[r²SCAN] ScHfAsTe2 [R3m]: electrical resistivity due to phonon scattering at 300 K along the least resistive direction = 55.10 μΩ cm, electrical resistivity anisotropy ratio (max/min) = 2.66, phonon contribution to the resistivity at 77 K (Ziman formula, r2SCAN meta-GGA) = 11.46 μΩ cm, r2SCAN phonon-limited TCR at 300 K = 0.36 % per K, electron transport lifetime τ_tr at 300 K (Drude model, r2SCAN) = 14.4 fs, Drude plasma frequency calculated with r2SCAN = 2.21 eV
[GGA-PBEsol] AuTa2N [P-6m2]: electrical resistivity due to phonon scattering at 300 K along the least resistive direction = 25.04 μΩ cm, electrical resistivity anisotropy ratio (max/min) = 1.19, resistivity of a square wire of width 8 nm at 300 K = 48.4 μΩ cm
[GGA-PBEsol] LaCa2N2 [P-3m1]: electrical resistivity due to phonon scattering at 300 K along the least resistive direction = 15.16 μΩ cm, electrical resistivity anisotropy ratio (max/min) = 30.68, resistivity due to phonon scattering at 77 K, calculated with Ziman's formula = 2.27 μΩ cm, temperature coefficient of resistivity (TCR) due to electron-phonon scattering at 300 K = 0.39 % per K, Drude relaxation time at 300 K = 49.1 fs, plasma frequency (PBEsol) = 2.11 eV
[GGA-PBEsol] Cu2CaSi2 [I4/mmm]: electrical resistivity due to phonon scattering at 300 K along the least resistive direction = 6.65 μΩ cm, electrical resistivity anisotropy ratio (max/min) = 1.45, resistivity due to phonon scattering at 77 K, calculated with Ziman's formula = 1.05 μΩ cm, temperature coefficient of resistivity (TCR) due to electron-phonon scattering at 300 K = 0.39 % per K, Drude relaxation time at 300 K = 16.6 fs, plasma frequency (PBEsol) = 5.92 eV
[r²SCAN] BeCuPtPd [P4/nmm]: electrical resistivity due to phonon scattering at 300 K along the least resistive direction = 4.91 μΩ cm, electrical resistivity anisotropy ratio (max/min) = 1.11, phonon contribution to the resistivity at 77 K (Ziman formula, r2SCAN meta-GGA) = 0.78 μΩ cm, r2SCAN phonon-limited TCR at 300 K = 0.381 % per K, electron transport lifetime τ_tr at 300 K (Drude model, r2SCAN) = 24.9 fs, Drude plasma frequency calculated with r2SCAN = 6.22 eV
[GGA-PBEsol] Ni2YP2 [I4/mmm]: electrical resistivity due to phonon scattering at 300 K along the least resistive direction = 12.32 μΩ cm, electrical resistivity anisotropy ratio (max/min) = 1.52, resistivity due to phonon scattering at 77 K, calculated with Ziman's formula = 1.94 μΩ cm, temperature coefficient of resistivity (TCR) due to electron-phonon scattering at 300 K = 0.39 % per K, Drude relaxation time at 300 K = 17.2 fs, plasma frequency (PBEsol) = 4.22 eV
[GGA-PBEsol] ThRuBi [F-43m]: electrical resistivity due to phonon scattering at 300 K along the least resistive direction = 135.21 μΩ cm, electrical resistivity anisotropy ratio (max/min) = 1.00, resistivity due to phonon scattering at 77 K, calculated with Ziman's formula = 28.91 μΩ cm, temperature coefficient of resistivity (TCR) due to electron-phonon scattering at 300 K = 0.34 % per K, Drude relaxation time at 300 K = 2.4 fs, plasma frequency (PBEsol) = 3.89 eV
[GGA-PBEsol] NiScPH [P-6m2]: electrical resistivity due to phonon scattering at 300 K along the least resistive direction = 17.64 μΩ cm, electrical resistivity anisotropy ratio (max/min) = 1.92, resistivity due to phonon scattering at 77 K, calculated with Ziman's formula = 3.26 μΩ cm, temperature coefficient of resistivity (TCR) due to electron-phonon scattering at 300 K = 0.41 % per K, Drude relaxation time at 300 K = 9.5 fs, plasma frequency (PBEsol) = 4.45 eV
[GGA-PBEsol] Ca3N [P-3m1]: electrical resistivity due to phonon scattering at 300 K along the least resistive direction = 6.94 μΩ cm, electrical resistivity anisotropy ratio (max/min) = 28.18, resistivity of a square wire of width 8 nm at 300 K = 18.7 μΩ cm
[r²SCAN] InOsSc2 [P4/mmm]: electrical resistivity due to phonon scattering at 300 K along the least resistive direction = 8.71 μΩ cm, electrical resistivity anisotropy ratio (max/min) = 2.45, phonon contribution to the resistivity at 77 K (Ziman formula, r2SCAN meta-GGA) = 2.36 μΩ cm, r2SCAN phonon-limited TCR at 300 K = 0.36 % per K, electron transport lifetime τ_tr at 300 K (Drude model, r2SCAN) = 19.5 fs, Drude plasma frequency calculated with r2SCAN = 4.17 eV
[GGA-PBEsol] L11 AgPt: electrical resistivity due to phonon scattering at 300 K along the least resistive direction = 3.70 μΩ cm, electrical resistivity anisotropy ratio (max/min) = 1.00, resistivity due to phonon scattering at 77 K, calculated with Ziman's formula = 0.67 μΩ cm, temperature coefficient of resistivity (TCR) due to electron-phonon scattering at 300 K = 0.35 % per K, Drude relaxation time at 300 K = 27.2 fs, plasma frequency (PBEsol) = 6.98 eV
[GGA-PBEsol] PtAlO2 [R-3m]: electrical resistivity due to phonon scattering at 300 K along the least resistive direction = 3.06 μΩ cm, electrical resistivity anisotropy ratio (max/min) = 138.30, resistivity due to phonon scattering at 77 K, calculated with Ziman's formula = 0.79 μΩ cm, temperature coefficient of resistivity (TCR) due to electron-phonon scattering at 300 K = 0.36 % per K, Drude relaxation time at 300 K = 46.3 fs, plasma frequency (PBEsol) = 4.81 eV